When a neutral phosphorus-on-mercury antisite defect (PHg) in HgK₄P₂ in R3̄m, #166 (28-atom cell, from the pure elements) is calculated with GGA-PBE, the formation energy is 0.53 eV.

We ran PBE+D3(BJ) on In4TeSSe2 in Cm and found that its mean distance from Te to its 3 nearest neighbours is 2.813 Å and its mean distance from S to its 3 nearest neighbours is 2.576 Å.